First-principles data

one Cu atom on suspended single-layer 1H-MoTe₂ with two vertically aligned Te vacancies, one per face was studied in RPBE on r2SCAN+rVV10 geometries (remark: not checked against measurements; leaving the opening costs more), where its through-plane migration barrier across the sheet from the landing site equals 0.96 eV.

the Hf(OH)₃-NH₂ + H₂O₂ reaction (aq, Hf–N cleavage, O–O retained, cluster model of oxidized Hf nitride surface) (3 further explicit waters, etchant at 1 mol/L, a path on which the metal first binds the new group) was studied in r2SCAN-D4/SMD//B3LYP-D4 (remark: this method missed its lab check; includes the metal's uptake of water; the metal may hold too few waters), where its Gibbs energy ΔG at 25 °C of the third intermediate referenced to the separated reactants (uncleaved bond, new ligand other than water at the metal centre) equals -146.3 kJ/mol, its Gibbs free energy of the fourth transition state (Hf-N bond cleavage) relative to the separated reactants at 25 °C equals -95.8 kJ/mol and its Gibbs free energy of the product complex relative to the separated reactants at 25 °C equals -125.7 kJ/mol.

the gas-phase DEA reaction PtF₄ + e⁻ → PtF₃ + F⁻ was studied in B2GP-PLYP-D3(BJ)//ωB97X-D3(BJ) (remark: not checked against measurements), where its 0 K thermochemical threshold energy equals -0.38 eV.

Within r2SCAN ΔSCF on r2SCAN+rVV10 geometries, a surface Si atom (bonded to 3 Si, and to I of the adsorbate; 0.4 Å below the adsorbate-free surface's top heavy atom; one of 2 alike) beside intact adsorbed HfI4 on p(2×2) asymmetric-dimer reconstruction of clean Si(100) (coverage 0.85 per nm²) (remark: its lab check passed, but had no case like this) is found to have a BE(Si 2p3/2) relative to E_vac of the surface prior to adsorption (single-line experimental calibration) of 105.01 eV, a Si 2p3/2 chemical shift referenced to the substrate's own Si 2p3/2 line of 0.77 eV, a Si 2p3/2 CLS in the initial-state approximation, relative to the substrate peak of 0.78 eV and a screening component of the substrate-referenced silicon 2p3/2 binding-energy shift of -0.01 eV.

Within r2SCAN-D4//ωB97X-D3(BJ), the gas-phase dissociative electron attachment e⁻ + CuCp(PMe3) → CuCp⁻ + PMe3 (remark: not checked against measurements; a structure keeps a stray imaginary mode) is found to have a 0 K thermochemical threshold energy of 1.58 eV.

The reaction MoOF4 → MoOF3* + F* on bare Cu(111) (0.88 nm² cell) was studied in optB88-vdW//r2SCAN+rVV10 (remark: r2SCAN+rVV10 missed its lab check on barriers; the saddle may be that of another motion), where its energy barrier with respect to the adsorbed state equals 0.79 eV and its ETS − E(separated reactants) equals 0.05 eV.

polar orthorhombic (Pca21) Hf₀.₅Zr₀.₅O₂ with Yb on 6.25% of the cation sites and compensating vacancies on 1.56% of the O sites (stress-free, one quasi-random Hf15Zr15Yb2O63 cell) was studied in DFT-PBEsol, where its direction-averaged clamped-strain static permittivity equals 23.9, its low-frequency dielectric constant along [100], the long axis, at constant strain equals 20.9, its κ along b (static, fixed strain) equals 25.7 and its static dielectric constant along the polar c axis at fixed strain equals 25.1.

N bound to the Cu vacancy in CuAl₂ in I4/mcm (N next to 4 Al) was studied in DFT-r2SCAN, where its lowest of the three local vibrational mode energies of N (host atoms fixed) equals 64 meV, its intermediate ħω of the three localized N modes in a rigid host lattice equals 67 meV and its highest N vibrational frequency ħω in the rigid-lattice approximation equals 77 meV.

the aqueous conversion of [Ca(C6H4O2)(H2O)6] (capped octahedral, singlet, ligand bound by 1 phenolic O) to [Ca(C6H4O2)(H2O)5] (capped trigonal prismatic, singlet, ligand bound by 2 phenolic O) (balanced by liquid water; ligand, in any protonation state: catecholate) was studied in ωB97M-V/SMD//B3LYP-D4 with no outer waters (remark: not checked against measurements), where its standard ΔG at 25 °C equals 2.9 kJ/mol.

Within BEEF-vdW on rescaled rev-vdW-DF2 geometries, a tetragonal WSi₂(112) slab with one atom of its terminating Si plane replaced by Br (Br relaxes off the site) (remark: the same calculation in rev-vdW-DF2 missed its lab check on pure metals) is found to have a Br-for-Si substitutional energy with μ(Br) = E(HBr, gas) − ½E(H₂, gas) and μ(Si) = E(solid Si) per atom of -0.59 eV and an impurity segregation energy, E(this site) − E(same site type 4.4 Å deep) of -5.01 eV.

Within one-shot HSE06 on r2SCAN+rVV10 orbitals and geometries, a free-standing (1̄11) slab of monoclinic (P21/c) HfO₂ with 6 cation layers (bare, doped with 1 Ba for Hf and 1 O vacancy per 44 Å² cell, dopants in the outermost cation layer) (remark: the same calculation in r2SCAN+rVV10 missed its lab check) is found to have a segregation energy from the film's middle (negative if favorable) of -3.306 eV per Ba.

Within transition-state theory on ωB97M-V//r2SCAN+rVV10, PCl3 adsorbed on non-crystalline Si₃N₄ with 4.3 surface NH₂ and 4.3 surface NH per square nanometer (1.16 nm² cell, gas at 10 Pa) (remark: not checked against measurements; one patch of a glass that a learned potential made; the adsorbed molecule has a nearly broken bond; the slab has a lower form) is found to have a log10 of the equilibrium fractional coverage of the molecular (non-dissociated) precursor state at 250 °C, ignoring its reactions of -5.2.

the fourth transition state in the aqueous cleavage of the Si-O bond of SiF3-OSi(CH3)3 (a cluster model of a silylated oxide or low-k film) by H3PO4 (3 further explicit waters, etchant at 1 mol/L, associative path; at this point: Si-O breaks) was studied in ωB97M-V/SMD//B3LYP-D4, where its intrinsic atomic orbital (IAO) charge on the Si center equals 2.04 e and its IAO-derived partial atomic charge on the O being displaced equals -0.83 e.

Within r2SCAN with HSE06 band edges, Cr_Li in ferroelectric LiNbO₃ (with the pure elements as reservoirs) (remark: not checked against measurements) is found to have a ΔHf (EF = E_VBM + Eg/2) of -1.50 eV and an equilibrium charge state for a mid-gap Fermi level of 2 e.

the gas-phase reaction GeBr4 + HF → GeFBr3 + HBr was studied in ωB97M-V//PBE0-D3(BJ) (remark: not checked against measurements; the barrier from the reactants' complex may be much higher), where its one-step activation enthalpy at 298 K relative to the separated reactants equals 117.4 kJ/mol, its Δ‡G (one step, 298 K, 1 bar, from separated reactants) equals 156 kJ/mol, its Δ‡G (one step, 500 K, 1 bar, from separated reactants) equals 182 kJ/mol and its Δ‡G (one step, 700 K, 1 bar, from separated reactants) equals 209 kJ/mol.

Within DFT-r2SCAN, antipolar Pbca Hf₀.₅Zr₀.₅O₂ co-doped with 6.25% Al and 3.12% Ge on the cation sublattice and charge-compensated by 1.56% vacancies on the O sublattice (stress-free, one quasi-random Zr15Hf14Al2GeO63 cell) (remark: not checked against measurements) is found to have a calculated band gap (counting any defect levels) of 4.13 eV.

Within HSE06 ΔSCF on r2SCAN+rVV10 geometries, a C atom (in C2H6Ga; bonded to 3 H and Ga; C-Ga 1.97 Å) of reacted GaMe3 (split into C2H6Ga (on O) and CH3 (on Ga)) on bare a-InGaZnO₄ (coverage 0.86 per nm²) (remark: not checked against measurements; one small patch, and a learned potential made the glass; other products may be lower) is found to have a C 1s binding energy shift with respect to C bound to 3 H and one Ga in gaseous trimethylgallium of 0.41 eV.

the gas-phase reaction Ru(acac)3 + HF → RuF(acac)2 + Hacac (acac: acetylacetonato) was studied in ωB97M-V//PBE0-D3(BJ) (remark: not checked against measurements), where its ΔH(298 K) of reaction equals 123.2 kJ/mol, its G(products) − G(reactants) at 298 K and 1 bar equals 101 kJ/mol, its G(products) − G(reactants) at 500 K and 1 bar equals 85 kJ/mol and its G(products) − G(reactants) at 700 K and 1 bar equals 69 kJ/mol.

SiH₂CH₃* → CH₃* + SiH₂* on Ni-terminated δ-Ni₂Si(100) (b < a < c) was studied in r2SCAN+rVV10//rev-vdW-DF2 (remark: not checked against measurements), where its ΔE_rxn (species adsorbed separately) equals 0.82 eV.

A surface Ni atom (bonded to 4 Si, and to Cl of the adsorbate; 0.2 Å above the adsorbate-free surface's top heavy atom) beside intact adsorbed TaCl5 on bare NiSi(010), in the setting Pnma, whose b is the shortest axis (coverage 0.89 per nm²) was studied in PBEsol ΔSCF on r2SCAN+rVV10 geometries (remark: its lab check passed, but had no case like this; the thin slab distorts; the surface is metastable, as it has a lower form; at best metastable, as a reacted form is lower), where its Ni 2p3/2 chemical shift referenced to the substrate's own Ni 2p3/2 line equals -0.78 eV.

the gas-phase protolysis SiCl(CH3)3 + HCl → SiCl2(CH3)2 + CH4 was studied in CCSD(T)//ωB97X-D3(BJ), where its molar reaction enthalpy ΔrH at T = 298 K equals -98.1 kJ/mol.

Within ωB97X-V, the transition state of the gas-phase silylation WOCl4 + SiH2Cl2 → WO(SiHCl2)Cl3 + HCl (singlet path) is found to have a length of the forming H–Cl bond of 1.61 angstrom and a H–Cl Mayer bond order (forming bond) of 0.39.

Within PBE0-D3(BJ)//ωB97X-D3(BJ), the gas-phase oxidative addition Rh(acac) + N2H4 → Rh(acac)(NH2)2 (acac: acetylacetonate) (remark: the same calculation in ωB97M-V missed its lab check on transition metals' reaction enthalpies; a ground state's spin is unsure) is found to have a molar reaction enthalpy ΔrH at T = 298 K of -256.7 kJ/mol.

Within r2SCAN+rVV10, Ru(EtCp)2 adsorbed on bare Ru(0001) (coverage 0.99 per nm², reacted: split into RuC14H16 (on Ru) and 2 × H (on Ru), 2 C-H bonds opened) (remark: this method missed its lab check; other products may be lower) is found to have an E_ads for reactive adsorption from the gas phase (negative if exothermic) of -2.80 eV.